Computed values

PBE+U gives Gd3AlS4Se2 in #36 a formation enthalpy of -2.0 eV/atom.
r2SCAN gives NaLaHfSnO6 in #82 (uniaxial strain ∥ [110]: +0.8%) an electron band mass of 0.91 m₀.
In experiments on CdTe (F-43m), the hole mass is 0.72 m_e. revPBE+D3 gives 4H-CdTe a harmonic average of the effective mass of holes over crystal directions of 0.196 m₀.
PET-OMat-S (machine-learned potential) predicts that Ni4CdGe in #187 has a formation enthalpy of 0.0 eV/atom.